First-principles data

Compound & System & Theory & Remark & Result \\
\hline
Hf$_{0.5}$Zr$_{0.5}$O$_2$ (polar orthorhombic Pca2₁) doped with Sr on 6.25% of the cation sublattice and charge-balanced by vacancies on 3.12% of O sites & epitaxially strained to the (111) plane of the polar phase at 0% biaxial strain, in its own lowest-energy orientation, single Hf$_{15}$Zr$_{15}$Sr$_2$O$_{62}$ SQS & DFT (PBEsol) & not checked against measurements & energy difference from the polar Pca2_1 film, E − E$_{film}$(Pca2_1) 0.0 meV per formula unit \\
the third transition state in the aqueous oxidation of the Si-C bond of Si(OH)F2-CH2SiH3 (a cluster model of SiC or SiCO) by H2O2 with F⁻ & 3 further explicit waters, etchant at 1 mol/L, its parts already together, multistep oxidation; at this point: C-O forms, Si-C breaks, O-O breaks and H transfer & B3LYP-D4/C-PCM & - & silicon–carbon separation along the bond to the leaving group 2.013 angstrom; magnitude of the imaginary frequency ν‡ 539 cm^-1 \\
amorphous gallium zinc oxide with an atomic Ga:Zn ratio of 1:5 & O atom (bonded to 1 Ga and 3 Zn; 3.62 Å from the defect) at an O vacancy (charge +2; the missing O was bonded to 2 Ga and 1 Zn; nearest metals Ga at 2.1 Å, Zn at 2.6 Å, Zn at 3.0 Å, Ga at 3.3 Å and Zn at 3.4 Å) & DFT (r2SCAN) & such values missed their lab check; a learned potential made the glass; the sign means little, as η is near 1 & C_Q (e²qQ/h) of ¹⁷O -2.96 MHz; electric-field-gradient (EFG) asymmetry η 0.91 \\
Ga-for-N substitution at one site 0.8 Å below the N-terminated epsilon-TaN(10$\bar{1}$1) surface & relaxed Ga position: off-site & BEEF-vdW on rescaled rev-vdW-DF2 geometries & the same calculation in rev-vdW-DF2 missed its lab check on pure metals & replacement energy of N by Ga (Ga from GaH$_3$ gas − 3/2 H$_2$, N to NH$_3$ gas − 3/2 H$_2$) -0.22 eV; E$_{seg}$ (vs. equivalent site 4.8 Å deep, negative when this site is preferred) -5.84 eV \\
pristine (010) facet of Pnma NiSi (smallest lattice constant b) & surface Ni atom (bonded to 4 Si, and to Cl of the adsorbate; 0.2 Å above the adsorbate-free surface's top heavy atom) beside intact adsorbed GaCl3, surface coverage 0.89 nm⁻² & RPBE ΔSCF on r2SCAN+rVV10 geometries & its lab check passed, but had no case like this; the thin slab distorts; the surface is metastable, as it has a lower form; partly dissociated, with a bond stretched by over 18%; its calibration, in a metal, may not carry over; at best metastable, as a reacted form is lower & Ni 2p3/2 BE (vs. E$_F$, one-point calibration to experiment) 852.87 eV \\
GaF$_3$ in the amorphous phase & ligand transfer F* + Sn(acac)2 → acac* + SnF(acac), which hands acac to a top Ga atom (originally bonded to 5 F), 1.39 nm² surface cell & rev-vdW-DF2//r2SCAN+rVV10 & not checked against measurements; one site of one small amorphous model & relative energy of the most stable bound configuration found, referenced to the separated reactants -2.77 eV; energy of the separated products relative to the most strongly bound state found 1.68 eV \\
reaction Cu(P(CH3)3)(Cp)* → Cu(P(CH3)3)* + (Cp)* on Al-terminated θ-CuAl2(001) precovered with 16.4 H per nm² & surface cell area 1.83 nm² & RPBE//rev-vdW-DF2 & the saddle has no imaginary mode on a rigid slab; the surface itself rearranges; may include a further rebuilding of the surface; the top lies below the separated reactants or products & coverage-induced shift of the transition-state energy from its clean-surface value, both relative to the gas phase 0.89 eV \\
RP-type layered perovskite Ba$_5$Ti$_4$O$_{13}$ & stress-free, space group Fmm2, the ideal Ruddlesden-Popper cell's axes a ≤ b & DFT-LDA & not checked against measurements; the cell is polar, so this may be a frozen ferroelectric's response & ionic polarization calculated from formal charges 11.2 μC/cm² \\